Relaxed structures from a DFT study of the Si vacancy at the Frank partial of vacancy type in Si (Fd-3m)

They can include metastable forms and reference structures, such as a clean host or a free molecule. Learned potentials proposed many of the starting structures, and made any amorphous part.

The defect in the dipole's cell (Si615, charge -2), relaxed in r2SCAN:
615
Lattice="21.269 -20.057 -2.2998 19.0102 20.057 1.6686 0 0 15.3992" pbc="T T T"
Si 33.993 -6.032 -0.563
Si 33.967 -3.63 -0.559
Si 29.576 -3.125 -0.581
Si 36.214 -2.787 -0.586
Si 36.174 -0.391 -0.581
Si 31.82 -7.045 -0.528
Si 22.979 -13.389 -0.354
Si 23.015 -11.037 -0.361
Si 29.7 -10.605 -0.442
Si 25.244 -10.165 -0.391
Si 25.283 -7.806 -0.396
Si 20.732 -7.298 -0.355
Si 27.472 -6.804 -0.436
Si 20.734 -4.99 -0.354
Si 27.507 -4.427 -0.428
Si 22.938 -4.22 -0.361
Si 18.616 -1.136 -0.371
Si 18.405 -17.283 -0.32
Si 20.683 -16.53 -0.334
Si 20.722 -14.179 -0.331
Si 16.161 -13.323 -0.29
Si 16.186 -10.959 -0.287
Si 18.468 -10.341 -0.323
Si 18.492 -8.021 -0.334
Si 14.013 -6.874 -0.289
Si 14.034 -4.541 -0.327
Si 16.342 -4.165 -0.344
Si 22.818 -1.937 -0.292
Si 11.752 -9.708 -0.188
Si 11.723 -7.321 -0.158
Si 24.947 -1.137 -0.206
Si 24.821 1.131 -0.169
Si 7.347 -6.052 -0.078
Si 7.38 -3.636 -0.036
Si 9.651 -2.886 -0.042
Si 0.541 0.387 0.037
Si 27.077 1.429 -0.034
Si 2.795 -0.385 0.053
Si 7.304 0.436 0.139
Si 9.541 -0.351 0.249
Si 30.311 0.463 1.123
Si 13.187 -1.365 1.276
Si 39.661 -0.382 1.317
Si 37.404 0.388 1.306
Si 30.674 -6.288 1.391
Si 30.595 -3.858 1.445
Si 32.783 -2.87 1.371
Si 15.467 -1.138 1.43
Si 32.632 -0.43 1.359
Si 30.552 2.955 1.373
Si 32.841 3.66 1.386
Si 32.895 6.079 1.421
Si 26.355 -13.263 1.542
Si 26.383 -10.889 1.529
Si 28.563 -9.887 1.486
Si 28.592 -7.503 1.488
Si 24.127 -7.138 1.54
Si 24.151 -4.806 1.546
Si 26.358 -3.88 1.544
Si 15.441 1.127 1.527
Si 28.549 7.363 1.495
Si 28.513 9.748 1.524
Si 21.839 -17.292 1.586
Si 24.1 -16.495 1.576
Si 17.297 -14.129 1.625
Si 24.125 -14.133 1.567
Si 19.575 -13.427 1.597
Si 19.612 -11.085 1.596
Si 21.867 -10.317 1.569
Si 15.104 -10.085 1.646
Si 21.898 -7.982 1.563
Si 15.105 -7.742 1.63
Si 17.395 -7.236 1.594
Si 17.423 -4.938 1.581
Si 19.643 -4.224 1.574
Si 12.962 -3.651 1.597
Si 19.639 -1.918 1.56
Si 26.329 -1.558 1.643
Si 21.788 -1.153 1.615
Si 17.551 1.947 1.598
Si 23.962 4.178 1.646
Si 26.268 4.561 1.644
Si 26.264 6.898 1.612
Si 24.072 10.978 1.617
Si 24.082 13.34 1.63
Si 12.831 -10.634 1.721
Si 21.736 1.148 1.671
Si 17.36 4.225 1.676
Si 12.768 4.418 1.74
Si 19.561 5.001 1.663
Si 19.544 7.309 1.674
Si 14.981 7.808 1.717
Si 21.783 8.034 1.65
Si 15.005 10.169 1.724
Si 21.791 10.354 1.651
Si 17.234 11.043 1.691
Si 17.256 13.397 1.695
Si 19.514 14.185 1.67
Si 19.537 16.536 1.683
Si 21.814 17.288 1.671
Si 8.404 -6.994 1.83
Si 10.65 -6.365 1.792
Si 10.656 -3.947 1.84
Si 28.008 0.21 1.818
Si 23.886 1.904 1.761
Si 12.791 6.796 1.758
Si 10.544 10.604 1.777
Si 3.959 -3.554 1.919
Si 6.232 -2.804 1.906
Si 10.686 3.142 1.937
Si 6.216 3.655 1.941
Si 6.228 6.048 1.915
Si 8.407 7.049 1.881
Si 6.18 -0.391 2.037
Si 3.939 0.402 1.989
Si 3.979 2.795 1.952
Si 10.563 0.675 2.231
Si 12.609 -0.117 3.143
Si 36.231 -2.786 3.245
Si 36.242 -0.392 3.203
Si 33.983 0.393 3.198
Si 31.825 -7.048 3.304
Si 33.999 -6.034 3.278
Si 33.989 -3.633 3.269
Si 29.394 -3.042 3.345
Si 33.98 2.814 3.297
Si 36.258 3.56 3.277
Si 29.699 -10.601 3.408
Si 27.431 -6.856 3.426
Si 27.532 -4.515 3.446
Si 16.469 -1.898 3.375
Si 14.229 1.584 3.445
Si 29.646 4.006 3.383
Si 29.621 6.411 3.4
Si 31.862 7.038 3.364
Si 18.41 -17.284 3.524
Si 20.685 -16.533 3.513
Si 20.72 -14.184 3.517
Si 22.974 -13.399 3.496
Si 23.006 -11.051 3.49
Si 18.478 -10.331 3.526
Si 25.23 -10.189 3.461
Si 18.502 -8.012 3.515
Si 25.262 -7.842 3.461
Si 20.742 -7.288 3.492
Si 20.748 -4.979 3.492
Si 14.035 -4.542 3.523
Si 16.342 -4.166 3.505
Si 22.956 -4.21 3.478
Si 22.875 -1.922 3.507
Si 18.616 -1.137 3.471
Si 25.02 -1.126 3.53
Si 18.563 1.163 3.525
Si 25.176 7.77 3.539
Si 25.166 10.116 3.533
Si 27.438 10.677 3.467
Si 16.18 -13.307 3.561
Si 16.198 -10.947 3.563
Si 14.014 -6.875 3.561
Si 25.015 1.137 3.638
Si 20.709 1.93 3.58
Si 27.357 3.648 3.564
Si 13.971 3.867 3.64
Si 20.661 4.237 3.58
Si 16.161 4.819 3.611
Si 22.881 4.953 3.569
Si 16.151 7.147 3.632
Si 22.888 7.253 3.57
Si 18.378 7.994 3.603
Si 18.389 10.327 3.609
Si 20.644 11.096 3.581
Si 20.665 13.436 3.589
Si 16.106 14.139 3.622
Si 22.943 14.14 3.563
Si 16.115 16.504 3.624
Si 18.379 17.297 3.609
Si 11.753 -9.706 3.663
Si 11.723 -7.32 3.693
Si 11.654 7.492 3.695
Si 11.683 9.882 3.694
Si 13.86 10.893 3.654
Si 13.875 13.273 3.652
Si 7.346 -6.051 3.771
Si 7.379 -3.635 3.814
Si 9.651 -2.886 3.807
Si 27.336 1.316 3.784
Si 9.548 6.319 3.806
Si 2.795 -0.384 3.901
Si 0.543 0.387 3.88
Si 7.355 2.872 3.869
Si 9.539 3.889 3.856
Si 7.301 0.436 3.987
Si 9.539 -0.35 4.098
Si 30.786 0.447 4.807
Si 30.664 -3.92 5.131
Si 13.186 -1.365 5.125
Si 37.41 0.388 5.142
Si 30.713 -6.327 5.247
Si 32.841 -2.848 5.185
Si 32.955 -0.394 5.154
Si 39.665 -0.38 5.162
Si 32.873 3.682 5.241
Si 28.567 -9.89 5.346
Si 28.606 -7.507 5.333
Si 15.465 -1.137 5.277
Si 30.632 2.91 5.279
Si 32.923 6.089 5.27
Si 28.552 7.367 5.346
Si 21.84 -17.292 5.436
Si 24.101 -16.495 5.428
Si 24.126 -14.133 5.418
Si 19.583 -13.424 5.449
Si 26.356 -13.264 5.395
Si 19.613 -11.085 5.447
Si 26.385 -10.889 5.381
Si 21.865 -10.32 5.419
Si 21.89 -7.987 5.417
Si 17.397 -7.234 5.443
Si 24.113 -7.147 5.39
Si 17.426 -4.936 5.429
Si 24.127 -4.819 5.404
Si 19.648 -4.222 5.418
Si 26.317 -3.895 5.361
Si 12.961 -3.651 5.446
Si 19.665 -1.916 5.388
Si 21.823 -1.155 5.426
Si 15.439 1.128 5.374
Si 17.549 1.947 5.442
Si 28.514 9.749 5.375
Si 17.308 -14.123 5.476
Si 15.104 -10.085 5.496
Si 15.106 -7.741 5.48
Si 26.131 -1.593 5.514
Si 21.781 1.146 5.483
Si 23.946 1.888 5.54
Si 17.36 4.225 5.523
Si 23.967 4.168 5.485
Si 26.267 4.553 5.474
Si 19.561 5.002 5.507
Si 26.27 6.892 5.451
Si 19.543 7.309 5.521
Si 21.782 8.035 5.497
Si 21.79 10.355 5.499
Si 17.234 11.043 5.539
Si 24.072 10.979 5.465
Si 24.081 13.341 5.479
Si 17.256 13.396 5.541
Si 19.514 14.185 5.518
Si 19.537 16.536 5.528
Si 21.814 17.289 5.518
Si 12.831 -10.638 5.57
Si 10.649 -6.364 5.642
Si 12.768 4.418 5.59
Si 12.79 6.796 5.607
Si 14.98 7.807 5.565
Si 15.004 10.168 5.57
Si 10.546 10.603 5.623
Si 8.403 -6.993 5.68
Si 10.655 -3.946 5.69
Si 8.406 7.051 5.732
Si 3.958 -3.552 5.767
Si 6.231 -2.802 5.755
Si 27.762 0.099 5.814
Si 3.94 0.403 5.838
Si 3.978 2.796 5.802
Si 10.685 3.141 5.787
Si 6.216 3.656 5.791
Si 6.227 6.05 5.765
Si 6.18 -0.39 5.886
Si 10.56 0.674 6.082
Si 29.803 -0.656 6.696
Si 12.609 -0.119 6.992
Si 34.013 -6.044 7.127
Si 34.007 -3.646 7.092
Si 29.603 -3.128 7.068
Si 36.25 -2.789 7.095
Si 36.332 -0.396 7.091
Si 34.117 0.405 7.054
Si 34.021 2.82 7.139
Si 36.285 3.569 7.129
Si 31.845 -7.072 7.159
Si 16.48 -1.896 7.214
Si 29.633 4.017 7.192
Si 31.86 7.033 7.208
Si 22.984 -13.387 7.347
Si 23.018 -11.035 7.34
Si 29.703 -10.61 7.262
Si 25.246 -10.162 7.31
Si 25.285 -7.802 7.307
Si 20.729 -7.299 7.344
Si 27.474 -6.794 7.265
Si 20.728 -4.991 7.345
Si 27.515 -4.412 7.274
Si 22.929 -4.22 7.331
Si 18.63 -1.137 7.303
Si 14.228 1.583 7.293
Si 29.612 6.42 7.257
Si 27.436 10.678 7.316
Si 18.424 -17.279 7.379
Si 20.695 -16.526 7.367
Si 20.729 -14.176 7.37
Si 16.171 -13.321 7.408
Si 16.189 -10.958 7.413
Si 18.47 -10.341 7.377
Si 18.49 -8.021 7.367
Si 14.014 -6.873 7.41
Si 14.036 -4.54 7.372
Si 16.344 -4.164 7.352
Si 22.781 -1.937 7.382
Si 24.894 -1.125 7.421
Si 18.583 1.163 7.356
Si 20.734 1.928 7.398
Si 27.334 3.672 7.406
Si 20.66 4.234 7.424
Si 22.878 4.948 7.408
Si 22.888 7.249 7.412
Si 25.175 7.767 7.38
Si 25.164 10.114 7.379
Si 20.643 11.097 7.429
Si 20.664 13.436 7.437
Si 22.942 14.141 7.411
Si 11.751 -9.707 7.511
Si 11.723 -7.32 7.541
Si 24.873 1.143 7.527
Si 13.971 3.866 7.489
Si 16.161 4.818 7.459
Si 16.15 7.146 7.481
Si 11.654 7.492 7.545
Si 18.378 7.993 7.452
Si 11.684 9.882 7.542
Si 18.389 10.327 7.458
Si 13.862 10.889 7.502
Si 13.879 13.268 7.494
Si 16.108 14.139 7.469
Si 16.122 16.504 7.465
Si 18.383 17.298 7.456
Si 7.344 -6.049 7.621
Si 7.377 -3.633 7.664
Si 9.65 -2.885 7.657
Si 0.544 0.388 7.73
Si 27.152 1.369 7.665
Si 7.353 2.872 7.72
Si 9.539 3.888 7.706
Si 9.548 6.318 7.656
Si 2.795 -0.383 7.751
Si 7.298 0.436 7.84
Si 9.538 -0.35 7.95
Si 30.725 0.345 8.731
Si 32.961 -0.419 8.927
Si 30.713 -3.878 9.019
Si 32.895 -2.86 9.027
Si 13.199 -1.365 8.973
Si 39.698 -0.382 9.033
Si 37.462 0.393 9.02
Si 30.707 -6.316 9.076
Si 15.481 -1.137 9.123
Si 30.607 2.901 9.062
Si 32.873 3.655 9.076
Si 32.907 6.076 9.116
Si 26.356 -13.261 9.244
Si 26.386 -10.885 9.23
Si 28.566 -9.884 9.189
Si 28.604 -7.493 9.179
Si 24.117 -7.14 9.237
Si 24.121 -4.812 9.248
Si 26.312 -3.865 9.218
Si 15.45 1.128 9.216
Si 28.544 7.375 9.194
Si 28.51 9.756 9.229
Si 21.84 -17.292 9.293
Si 24.101 -16.495 9.28
Si 17.302 -14.126 9.325
Si 24.127 -14.131 9.27
Si 19.58 -13.425 9.298
Si 19.612 -11.086 9.297
Si 21.866 -10.318 9.269
Si 15.098 -10.092 9.345
Si 21.89 -7.985 9.265
Si 15.099 -7.747 9.33
Si 17.389 -7.24 9.294
Si 17.415 -4.942 9.28
Si 19.634 -4.226 9.272
Si 12.963 -3.649 9.296
Si 19.618 -1.92 9.251
Si 21.761 -1.152 9.299
Si 17.562 1.945 9.28
Si 23.948 4.182 9.339
Si 26.251 4.567 9.318
Si 26.259 6.903 9.302
Si 21.782 8.032 9.342
Si 21.789 10.353 9.347
Si 24.069 10.98 9.311
Si 24.079 13.343 9.327
Si 12.824 -10.643 9.418
Si 26.075 -1.574 9.371
Si 21.711 1.149 9.351
Si 23.854 1.909 9.426
Si 17.36 4.223 9.371
Si 12.769 4.417 9.44
Si 19.561 4.999 9.354
Si 19.543 7.307 9.369
Si 14.982 7.806 9.415
Si 15.006 10.167 9.42
Si 17.235 11.042 9.389
Si 17.258 13.396 9.39
Si 19.515 14.185 9.368
Si 19.539 16.537 9.378
Si 21.815 17.289 9.369
Si 8.402 -6.987 9.53
Si 10.649 -6.363 9.491
Si 10.656 -3.945 9.539
Si 12.791 6.796 9.457
Si 10.554 10.586 9.484
Si 3.955 -3.553 9.62
Si 6.229 -2.803 9.607
Si 10.687 3.14 9.636
Si 6.215 3.653 9.643
Si 6.227 6.047 9.617
Si 8.407 7.045 9.586
Si 6.173 -0.39 9.739
Si 27.691 0.132 9.662
Si 3.929 0.402 9.695
Si 3.976 2.795 9.654
Si 10.567 0.673 9.931
Si 29.714 -0.671 10.609
Si 12.618 -0.116 10.839
Si 29.579 -3.137 10.943
Si 36.255 -2.788 10.946
Si 36.291 -0.392 10.92
Si 34.057 0.405 10.889
Si 31.839 -7.049 11.004
Si 34.016 -6.043 10.976
Si 34.02 -3.646 10.958
Si 34.008 2.821 10.991
Si 36.279 3.566 10.978
Si 29.612 3.977 11.025
Si 29.703 -10.603 11.107
Si 27.471 -6.798 11.115
Si 27.501 -4.418 11.124
Si 16.472 -1.898 11.077
Si 14.242 1.583 11.14
Si 29.61 6.399 11.087
Si 31.854 7.024 11.056
Si 18.403 -17.283 11.235
Si 20.683 -16.532 11.219
Si 20.721 -14.18 11.22
Si 22.979 -13.39 11.197
Si 23.015 -11.037 11.189
Si 18.468 -10.342 11.226
Si 25.244 -10.163 11.159
Si 18.489 -8.023 11.216
Si 25.281 -7.803 11.155
Si 20.728 -7.3 11.193
Si 20.726 -4.992 11.194
Si 14.033 -4.542 11.223
Si 16.34 -4.166 11.205
Si 22.927 -4.219 11.182
Si 22.753 -1.938 11.235
Si 18.619 -1.138 11.178
Si 18.551 1.162 11.218
Si 27.308 3.681 11.248
Si 25.166 7.779 11.228
Si 25.161 10.123 11.228
Si 27.433 10.686 11.166
Si 16.166 -13.323 11.258
Si 16.186 -10.96 11.263
Si 14.012 -6.876 11.26
Si 24.857 -1.117 11.285
Si 20.693 1.931 11.269
Si 13.974 3.865 11.338
Si 20.651 4.238 11.278
Si 16.164 4.817 11.309
Si 22.868 4.956 11.266
Si 16.152 7.145 11.331
Si 22.881 7.256 11.266
Si 18.38 7.992 11.302
Si 18.389 10.327 11.309
Si 20.644 11.095 11.28
Si 13.887 13.266 11.347
Si 20.663 13.436 11.289
Si 16.115 14.136 11.323
Si 22.942 14.14 11.263
Si 16.129 16.5 11.317
Si 18.389 17.298 11.31
Si 11.749 -9.709 11.36
Si 11.721 -7.321 11.391
Si 24.828 1.149 11.378
Si 11.658 7.484 11.399
Si 11.692 9.872 11.399
Si 13.867 10.887 11.354
Si 7.345 -6.049 11.472
Si 7.378 -3.633 11.514
Si 9.651 -2.885 11.507
Si 27.102 1.387 11.522
Si 9.551 6.314 11.508
Si 2.793 -0.384 11.618
Si 0.539 0.387 11.608
Si 7.355 2.87 11.57
Si 9.54 3.884 11.556
Si 7.301 0.435 11.687
Si 9.54 -0.351 11.797
Si 30.696 0.374 12.586
Si 13.189 -1.364 12.824
Si 32.918 -0.418 12.782
Si 30.703 -6.315 12.932
Si 30.703 -3.879 12.893
Si 32.878 -2.859 12.879
Si 39.636 -0.381 12.893
Si 37.364 0.388 12.893
Si 30.591 2.916 12.917
Si 32.861 3.655 12.93
Si 28.566 -9.886 13.036
Si 28.603 -7.497 13.028
Si 15.469 -1.137 12.98
Si 32.902 6.075 12.967
Si 28.54 7.369 13.031
Si 21.838 -17.292 13.139
Si 24.1 -16.494 13.128
Si 24.126 -14.131 13.118
Si 19.571 -13.431 13.149
Si 26.356 -13.261 13.092
Si 19.608 -11.089 13.146
Si 26.385 -10.885 13.078
Si 21.863 -10.32 13.118
Si 21.889 -7.986 13.113
Si 17.391 -7.239 13.144
Si 24.116 -7.14 13.087
Si 17.418 -4.94 13.131
Si 24.122 -4.811 13.097
Si 19.638 -4.226 13.124
Si 26.311 -3.858 13.072
Si 12.961 -3.65 13.146
Si 19.638 -1.919 13.116
Si 15.443 1.128 13.076
Si 17.553 1.947 13.147
Si 26.252 6.917 13.146
Si 28.509 9.752 13.068
Si 17.291 -14.134 13.177
Si 15.099 -10.09 13.195
Si 15.101 -7.746 13.18
Si 26.061 -1.566 13.214
Si 21.788 -1.154 13.179
Si 21.699 1.147 13.206
Si 17.359 4.225 13.225
Si 23.941 4.181 13.192
Si 26.237 4.588 13.164
Si 19.56 5.001 13.211
Si 19.542 7.309 13.223
Si 21.782 8.035 13.199
Si 21.789 10.355 13.199
Si 17.236 11.043 13.242
Si 24.071 10.978 13.166
Si 24.08 13.341 13.179
Si 17.256 13.397 13.247
Si 19.514 14.185 13.223
Si 19.534 16.537 13.236
Si 21.812 17.289 13.224
Si 12.825 -10.639 13.267
Si 10.649 -6.365 13.341
Si 23.838 1.907 13.29
Si 12.771 4.413 13.291
Si 12.794 6.791 13.31
Si 14.983 7.806 13.267
Si 15.006 10.169 13.275
Si 10.551 10.6 13.325
Si 8.403 -6.994 13.379
Si 10.655 -3.947 13.389
Si 8.409 7.05 13.432
Si 3.958 -3.554 13.47
Si 6.231 -2.803 13.457
Si 27.655 0.157 13.5
Si 3.946 0.403 13.545
Si 3.98 2.796 13.504
Si 10.687 3.138 13.487
Si 6.217 3.656 13.492
Si 6.229 6.05 13.466
Si 6.184 -0.391 13.59
Si 10.562 0.673 13.78
Si 29.672 -0.641 14.436
Si 12.61 -0.119 14.692
Si 33.874 0.387 14.831
Si 36.255 3.555 14.832
Si 16.469 -1.897 14.926
Si 33.973 2.811 14.855
Si 29.596 4.013 14.877
Si 29.604 6.419 14.931
Si 31.852 7.03 14.907
Si 14.23 1.582 14.996
Si 27.436 10.676 15.015
Si 18.564 1.164 15.078
Si 20.71 1.931 15.137
Si 27.296 3.709 15.083
Si 20.657 4.238 15.132
Si 22.875 4.955 15.124
Si 22.886 7.255 15.12
Si 25.174 7.77 15.09
Si 25.164 10.115 15.083
Si 20.645 11.096 15.132
Si 20.665 13.435 15.14
Si 22.944 14.139 15.114
Si 13.973 3.865 15.191
Si 16.162 4.818 15.162
Si 16.152 7.146 15.183
Si 11.656 7.492 15.245
Si 18.379 7.993 15.154
Si 11.684 9.884 15.246
Si 18.39 10.326 15.16
Si 13.861 10.893 15.206
Si 13.874 13.274 15.208
Si 16.105 14.141 15.177
Si 16.11 16.507 15.184
Si 18.375 17.298 15.167
Si 7.356 2.871 15.419
Si 9.54 3.887 15.404
Si 9.55 6.317 15.355
